MoReSn<sub>2</sub>S<sub>8</sub> (P-6m2), Al substitutional on Sn, x_Al = 12.5% by DFT (LDA) -> density of states within about 0.4 eV of the Fermi level 0.229 states/eV per atom
Mg<sub>4</sub>LaY (F-43m) by optB88-vdW -> density of states within about 0.4 eV of the Fermi level 1.032 states/eV per atom
InGa<sub>5</sub>Se<sub>5</sub>S (Cm), atomically thin sheet, 2L by r2SCAN+D3(BJ)-ATM (remark: doubtful) -> ionization energy 5.6 eV
Hf<sub>6</sub>O (R-3), Zr substitutional on Hf, sublattice concentration 1/24 by r2SCAN+SOC -> density of states within about 0.4 eV of the Fermi level 0.521 states/eV per atom
Ti4AlCN2 (P63/mmc) by DFT-PBEsol -> density of states within about 0.4 eV of the Fermi level 0.412 states/eV per atom
Nb5Mo4 (P-3m1), (10-10) surface, 7.8 Å film by HSE12 -> density of states within about 0.2 eV of the Fermi level 0.627 states/eV per atom
Ba<sub>6</sub>GaBi<sub>2</sub> (P-62m) by PET-MAD-S 1.6 (machine-learned potential) -> elastic constant C44 12.99 GPa, highest zone-centre vibration of the computed cell 106.7 cm⁻¹, Poisson's ratio (Hill average) 0.270, longitudinal speed of sound in a polycrystal 2.630 km/s, transverse speed of sound in a polycrystal 1.478 km/s, elastic Debye temperature 139.2 K
Sr<sub>4</sub>CaS<sub>5</sub> (I4/mmm), (100)-oriented surface, film thickness 4.2 Å by optB88-vdW -> ionization energy 4.9 eV
MgLaIr2Ge2 (P-3m1), (10-10) surface, 15.0 Å film by rMS-RPBEl (remark: doubtful: it includes the strain energy of another functional's geometry) -> surface energy 1.5 J/m²
L12 Ni<sub>3</sub>Al, Mg substitutional on Ni, sublattice concentration 1/24 by hybrid DFT (HSE06) -> density of states within about 0.4 eV of the Fermi level 0.282 states/eV per atom, spin polarisation near the Fermi level -12.21 %, net spin moment of the cell 7.851 μB, largest spin moment on one atom 0.689 μB
Cd<sub>3</sub>Hg<sub>2</sub>Se<sub>5</sub> (R3m), Cu substitutional on Cd (site 3 of 3), x_Cu = 8.33% by OFR2 (remark: doubtful: the moment doesn't fit the electron count, so bands are partly filled on this k-mesh) -> net spin moment of the cell 0.521 μB, largest spin moment on one atom 0.135 μB
Ag<sub>2</sub>AuGaF<sub>6</sub> (C2/m) by DFT-PBEsol -> calculated widest gap near the Fermi level 1.232 eV, calculated gap between filled and empty levels 1.232 eV
PbCdSTe (R3m), (11-20) surface, 8.4 Å film by HSE06@PBE -> calculated band gap 1.8 eV
Hg<sub>5</sub>S<sub>2</sub>Se<sub>2</sub>Te (I-4m2) by PET-MAD-S 1.6 (machine-learned potential) -> lowest optical phonon at the zone centre (negative if imaginary) 14.94 cm⁻¹
Zr<sub>2</sub>Ti<sub>3</sub>C<sub>5</sub> (Immm), (001)-oriented surface, film thickness 7.9 Å by DFT (r2SCAN) -> surface energy 3.4 J/m²
Pd<sub>9</sub>Ni<sub>2</sub>Te (P4/mmm), neutral Te-on-Pd antisite (site 4 of 4), vs. pure elements, 24 atoms/cell by mBEEF (remark: doubtful: it includes the strain energy of another functional's geometry) -> formation energy -1.2 eV
InGaNSb (Pmn2<sub>1</sub>) by DFT (LDA) -> density of states within about 0.4 eV of the Fermi level 0.175 states/eV per atom
PtAu<sub>3</sub>, thin film exposing the (11-20) face, parent-cubic {110} orientation, thickness of about 7 Å, with replacement of the outermost gold by nickel by DFT (r2SCAN) (remark: doubtful) -> work function 4.5 eV
GeS<sub>2</sub> (I-42d), Si substitutional on Ge, sublattice concentration 1/16 by DFT (r2SCAN) -> calculated widest gap near the Fermi level 2.965 eV, calculated gap between filled and empty levels 2.965 eV; vs experiment: undoped GeS2 (amorphous, glass): optical gap 3.2 eV (approximate)
Sn<sub>4</sub>GeS<sub>4</sub>Se<sub>6</sub> (Cm), atomically thin sheet, 2L by r2SCAN+D3(BJ) -> electron affinity 5.5 eV
Sc<sub>3</sub>Ir<sub>2</sub>In<sub>3</sub> (P-62m), neutral vacancy on the Sc sublattice, periodic cell with 24 atoms by SCAN -> density of states within about 0.4 eV of the Fermi level 0.648 states/eV per atom
Sc<sub>5</sub>RuPd<sub>4</sub> (P4/mmm), neutral Sc-on-Ru antisite, periodic cell with 40 atoms by DFT (r2SCAN) -> density of states within about 0.4 eV of the Fermi level 0.626 states/eV per atom
Sc<sub>3</sub>P<sub>2</sub>Bi (P6<sub>3</sub>/mmc), neutral Sc-on-Bi antisite, periodic cell with 36 atoms by DFT-PBEsol -> density of states within about 0.4 eV of the Fermi level 0.455 states/eV per atom
Zr<sub>5</sub>Te<sub>4</sub> (I4/m), Sc substitutional on Zr (12-fold site), sublattice concentration 1/15 by hybrid DFT (HSE06) -> density of states within about 0.4 eV of the Fermi level 0.571 states/eV per atom
Ca<sub>4</sub>Ga<sub>2</sub>Al (R-3m), neutral vacancy on the Ca sublattice (7-fold site), periodic cell with 28 atoms by DFT-PBEsol -> density of states within about 0.4 eV of the Fermi level 0.705 states/eV per atom
CaRhN (P4/mmm) by hybrid DFT (HSE06) -> density of states within about 0.4 eV of the Fermi level 0.274 states/eV per atom
Al<sub>3</sub>Cu<sub>3</sub>NbTa (#99), Li<sub>Cu</sub> (next to 2 Al, 6 Cu, 2 Nb and 2 Ta), 1 in 12 by DFT (LDA) -> density of states within about 0.4 eV of the Fermi level 0.574 states/eV per atom
MgPt<sub>4</sub>PdSb (P4/mmm), neutral Pd-on-Mg antisite, periodic cell with 28 atoms by DFT-PBEsol -> density of states within about 0.4 eV of the Fermi level 0.557 states/eV per atom
Ni<sub>7</sub>Zn<sub>3</sub> (C2/m), Al substitutional on Ni (site 2 of 4), x_Al = 14.3% by optB86b-vdW -> density of states within about 0.4 eV of the Fermi level 0.854 states/eV per atom, net spin moment of the cell 0.000 μB, largest spin moment on one atom 0.000 μB
α-V<sub>2</sub>O<sub>5</sub> (Pmmn), Mn substitutional on vanadium, sublattice concentration 1/8 by TM -> net spin moment of the cell 2 μB, largest spin moment on one atom 1.677 μB
D022 VAl<sub>3</sub>, Rh substitutional on Al (site 2 of 2), sublattice concentration 1/27 by r2SCAN+SOC -> density of states within about 0.4 eV of the Fermi level 0.457 states/eV per atom
Hf<sub>5</sub>VRu<sub>4</sub> (P4/mmm), (101)-oriented surface, film thickness 12.6 Å by N12 (remark: not the ground state; doubtful) -> calculated band gap 0.0 eV